Computed values

At the PBEsol+DMFT level, cubic CoIrMnGe [F-43m, No. 216] shows a theoretical energy gap of 0.00 eV.
According to HSE06 hybrid DFT, trigonal BiIn5Ag2Ni2 [P3m1, No. 156] has a volume per atom of 21.1 Å³/atom.
According to v2-sregTM, tetragonal Ga2CuPd4Mn [P4/mmm, No. 123] has a density of states N(E) averaged over approximately EF ± 0.4 eV of 0.391 states/eV per atom and a maximum spin magnetic moment on a single atom of 3.813 μ_B.
At the HSE06 hybrid DFT level, monoclinic Zn2Cd2MgO5 [Cm, No. 8] shows a lattice constant a of 5.864 Å, a cell parameter along the b axis of 16.85 Å, a c-axis lattice parameter of 3.351 Å, a volumetric mass density of 5.621 g/cm³ and a nearest-neighbor distance averaged over all atoms of 2.022 Å.
At the HSE06+D3(BJ) level, hexagonal W2N3 (under 4.5 GPa) shows a density of states N(E) averaged over approximately EF ± 0.2 eV of 0.267 states/eV per atom.
At the r2SCAN meta-GGA level, tetragonal In8Zn [I4/mmm, No. 139] (remark: doubtful) shows a density of states N(E) averaged over approximately EF ± 0.2 eV of 0.382 states/eV per atom.
According to r2SCAN meta-GGA, orthorhombic Cu2Mg3O5 [Immm, No. 71] has a volume per atom of 10.0 Å³/atom.
According to DFT (PBEsol), La4O3 [I4/mmm] (+1% biaxial strain in the (001) plane, other dimensions held) has a density of states N(E) averaged over approximately EF ± 0.2 eV of 0.716 states/eV per atom, an energy difference ΔE with respect to the unstrained lattice of 3.103 meV/atom and an average in-plane stress (tensile positive) of 2.446 GPa.